Simulation summary

| Compound | Symmetry | System | Theory | Remark | Result |
|---|---|---|---|---|---|
| Ag<sub>2</sub>FeI<sub>4</sub> | I-42m | - | r2SCANh | - | theoretical band-gap energy 2.07 eV |
| Hf<sub>2</sub>In<sub>5</sub> | P4/mbm | - | the Boltzmann equation for a metal (on r2SCAN's electron-phonon coupling, with PBEsol's spin-orbit correction) | - | electron λ<sub>mfp</sub> (300 K, r2SCAN, any SOC correction applied) 7.1 nm; intrinsic (phonon-limited) resistivity ρ<sub>e</sub>-ph at T = 300 K (r²SCAN plus SOC correction, if any) 32.91 μΩ·cm; ρ(300 K) for 8 nm × 8 nm wire (r2SCAN, SOC-corrected where applicable) 22.3 μΩ·cm; electron Drude lifetime τ<sub>D</sub> at T = 300 K from r2SCAN, with spin–orbit correction if any 13.7 fs; ratio of the largest to the smallest principal resistivity 4.88; phonon contribution to the resistivity at T = 300 K along the best-conducting axis 15.47 μΩ·cm |
| BaNb<sub>4</sub>O<sub>10</sub> | P1 | - | r2SCAN | - | phonon MFP at 50% of cumulative κ<sub>L</sub> at 300 K from the Boltzmann transport equation with r2SCAN 13.0 nm; r2SCAN BTE 4ph share of heat-carrying phonon scattering at T = 300 K 3.8 % |
| Tb<sub>2</sub>PtCu | P2<sub>1</sub>/m | - | r2SCAN | - | crystallographic density D<sub>x</sub> 10.96 g/cc; energy above the lowest-energy combination of other phases -21 meV/atom; D(E<sub>F</sub>) 0.58 per eV per atom |
| ZrNb<sub>2</sub>C<sub>3</sub> | Immm | - | phonons alone in r2SCAN, at 300 K | - | electron λ<sub>mfp</sub> (300 K, r2SCAN, any SOC correction applied) 4.3 nm; intrinsic (phonon-limited) resistivity ρ<sub>e</sub>-ph at T = 300 K (r²SCAN plus SOC correction, if any) 24.77 μΩ·cm |
| Cr3Si-type Nb<sub>3</sub>Rh | - | - | r2SCAN | - | bulk elastic modulus 214 GPa |
| MgTe | F-43m | - | r2SCAN+rVV10 | - | bulk elastic modulus 39 GPa |
| LiZn<sub>3</sub>GaS<sub>5</sub> | P1 | - | r2SCAN+rVV10 | - | volume per atom 19.5 A^3/atom |
| Sr<sub>3</sub>As<sub>4</sub> | Fdd2 | temperature: 900, carriers: holes, doping: 19 | r2SCAN | - | hole mobility μ<sub>h</sub> at 900 K along the second-highest-mobility axis (AMSET) 2 cm2/V·s; fraction of hole scattering due to polar phonons in the pure crystal at 900 K 95 %; inverse hole lifetime due to polar phonons in the impurity-free crystal at 900 K 376.7 per ps; hole drift mobility μ computed using AMSET at a carrier density of 10¹⁹ cm⁻³ and 900 K 2 cm2/V·s; hole conductivity σ<sub>p</sub> from AMSET (10¹⁹ holes/cm³, 900 K) 3 S/cm; peak thermoelectric power factor (PF) for holes along the most favorable axis calculated with AMSET at 900 K 7.7 μW/(cm K²) |
| Sc<sub>6</sub>AsS<sub>3</sub> | P2<sub>1</sub>/m | (20-1) face | r2SCAN | - | work function φ 3.58 eV |
| Mg<sub>5</sub>In<sub>3</sub> | Fmmm | (110) face | r2SCAN+rVV10 | - | E<sub>surf</sub> 0.65 J m⁻² |
| TlP<sub>5</sub> | Pmc2<sub>1</sub> | - | HSE06 | - | theoretical E<sub>g</sub>^dir 1.88 eV |
| Sr2HfO4 | Pbam | - | r2SCAN | - | magnetic moment 0.00 μB per atom |
| PrGaTe<sub>2</sub> | P2<sub>1</sub>/m | - | r2SCAN+rVV10 | - | r2SCAN phonon thermal conductivity in the a direction at 300 K from Boltzmann transport theory 1.15 W m-1 K-1; lattice thermal conductivity along the b axis at 300 K (BTE, r2SCAN) 1.04 W m-1 K-1; lattice thermal conductivity along the c axis at 300 K (BTE, r2SCAN) 1.22 W m-1 K-1; phonon MFP at 50% of cumulative κ<sub>L</sub> at 300 K from the Boltzmann transport equation with r2SCAN 32.9 nm; directionally averaged lattice thermal conductivity κ<sub>l</sub> at 300 K for a monoisotopic composition (Peierls–Boltzmann equation, r2SCAN) 1.14 W m-1 K-1; r2SCAN BTE 4ph share of heat-carrying phonon scattering at T = 300 K 22.1 % |
| Nd<sub>5</sub>Co<sub>2</sub>O<sub>12</sub> | C2/m | - | r2SCAN | only rough, in a semimetal | median-to-maximum ratio of the plasma frequencies along the three principal axes 0.64 |
| Nd2SBr2 | R-3m | - | rev-vdW-DF2 | - | volume per atom 28.5 A^3/atom |
| Cs2HfCl4F2 | C2/m | - | the Bethe-Salpeter equation for an X-ray absorption spectrum (on r2SCAN's bands) | - | X-ray absorption cross section at the first maximum of the fluorine K edge from the Bethe–Salpeter equation 1.74 Mb |
| Mg<sub>2</sub>ZnTe<sub>3</sub> | Cc | - | G0W0@r2SCAN (with r2SCAN's spin-orbit coupling added) | - | minimum vertical band gap from one-shot GW with spin-orbit coupling 3.26 eV; theoretical minimum direct gap minus fundamental gap from G0W0 with spin-orbit coupling 0.00 eV |
| Pd<sub>2</sub>InO<sub>4</sub> | I4<sub>1</sub>/a | - | r2SCAN | without scattering by electrons; metallic, and in good metals electrons carry most of the heat; the lattice part leaves out scattering by electrons, so may be too high | r2SCAN phonon thermal conductivity in the a direction at 300 K from Boltzmann transport theory 7.50 W m-1 K-1; lattice thermal conductivity along the b axis at 300 K (BTE, r2SCAN) 7.50 W m-1 K-1; lattice thermal conductivity along the c axis at 300 K (BTE, r2SCAN) 4.82 W m-1 K-1; directionally averaged lattice thermal conductivity κ<sub>l</sub> at 300 K for a monoisotopic composition (Peierls–Boltzmann equation, r2SCAN) 6.71 W m-1 K-1; phonon thermal conductivity κ<sub>ph</sub> in the direction where it is highest, from the Boltzmann equation with r2SCAN at 300 K 7.50 W m-1 K-1 |
| Y<sub>4</sub>CdS<sub>2</sub> | Cmcm | - | r2SCAN | - | G-modulus 36 GPa; tensile modulus 92 GPa |
| Li<sub>2</sub>CdGeTe<sub>4</sub> | I-42m | - | r2SCAN+rVV10 | - | magnetic moment 0.00 μB per atom |
| Zn3V2O8 | Cmce | - | r2SCAN | - | G-modulus 52 GPa; tensile modulus 138 GPa |
| YCuTe<sub>2</sub> | P2/m | - | AMSET without the carriers' screening of phonons (r2SCAN's bands fitted to HSE06's, with spin-orbit coupling) | - | electron mobility at 600 K (AMSET) 45 cm2/V·s; (S²σ)_max (n-type, T = 600 K, AMSET) 7.1 μW/(cm K²); AMSET thermopower at n = 10¹⁹ cm⁻³ and T = 600 K -262 μV K⁻¹; peak n-type ZT at 600 K with an assumed lattice thermal conductivity 0.28; second-best-axis μ<sub>n</sub> at 600 K computed with AMSET 36 cm2/V·s; polar optical phonon scattering rate of electrons in the pure crystal at 600 K 98.6 per ps |
| DyAlO3 | Pnma | - | Boltzmann equation in r2SCAN | - | Wigner coherence term as a fraction of the total lattice thermal conductivity at 300 K (r2SCAN, Boltzmann transport) 5.02 %; r2SCAN Boltzmann-transport lattice thermal conductivity anisotropy (highest/lowest direction) at 300 K 1.28; minimum over directions of the lattice thermal conductivity κ<sub>l</sub> at 300 K from r2SCAN Boltzmann transport 9.68 W m-1 K-1; mode-averaged phonon linewidth normalized by frequency at 300 K with the r2SCAN meta-GGA 1.5 %; orientationally averaged κ<sub>lat</sub> at 300 K from r2SCAN 11.29 W m-1 K-1 |
| Mg<sub>2</sub>CdS<sub>3</sub> | Cc | - | DD-RSH-CAM with spin-orbit coupling | - | theoretical smallest vertical gap relative to the band gap E<sub>g</sub>, both from DD-RSH-CAM 0.00 eV |
| ZnBeSi<sub>2</sub>N<sub>4</sub> | I-4 | - | r2SCAN | - | G-modulus 151 GPa; tensile modulus 370 GPa |
| Sr2Cu(AsO4)2 | C2/m | - | r2SCAN+U | - | phonon mean free path at 50% cumulative lattice thermal conductivity at 300 K (BTE, r2SCAN+U) 7.3 nm; four-phonon scattering fraction for heat-carrying modes at 300 K from the Boltzmann transport equation with r2SCAN+U 20.0 % |
| Sc3BO6 | Cmc21 | - | an optimally tuned hybrid | - | theoretical band-gap energy 6.58 eV |
| Hg<sub>3</sub>HfS<sub>2</sub>Cl<sub>6</sub> | P2<sub>1</sub>/c | - | r2SCAN+rVV10 | - | enthalpy of formation -1.27 eV atom⁻¹ |
| AgGaO<sub>2</sub> | R-3m | temperature: 300 | Boltzmann equation in PET-MAD, on a structure that the potential relaxed and DFT didn't | - | isotropic average of the lattice thermal conductivity κ<sub>l</sub> at 300 K from MLP-based BTE calculations 21.69 W m-1 K-1; phonon thermal conductivity in the direction of highest conductivity at 300 K from Boltzmann transport calculations with an ML potential 26.00 W m-1 K-1; LTC in the most thermally resistive direction at 300 K from the phonon Boltzmann equation with MLIP force constants 19.54 W m-1 K-1; κ<sub>L</sub>,max/κ<sub>L</sub>,min at 300 K (MLIP, BTE) 1.33; isotropic average of κ<sub>l</sub> at 300 K in the absence of isotopic disorder (MLFF-based Boltzmann transport calculation) 21.97 W m-1 K-1; average phonon broadening relative to mode frequency at 300 K from the BTE with a machine-learning force field 1.60 % |
| D023 ZrAl<sub>3</sub> | I4/mmm | - | linear response in r2SCAN | - | r2SCAN electron-phonon coupling constant λ including any spin-orbit correction 0.18 |
| Sc<sub>3</sub>AsTe<sub>3</sub> | I4<sub>1</sub>32 | - | r2SCAN | - | bulk elastic modulus 50 GPa |